Computed values

W2Mo2Se3Te5 in P3m1 by DFT (PBE) => calculated largest gap near E_F 0.395 eV, calculated energy separation between the highest filled and lowest empty states 0.395 eV
W₄Se₇Te in P3m1 by rev-vdW-DF2 => calculated largest gap near E_F 0.652 eV, calculated energy separation between the highest filled and lowest empty states 0.652 eV